Computed values

r²SCAN run on Fe5BeB2 [I4/mcm] finished: magnetic moment = 1.41 μB per atom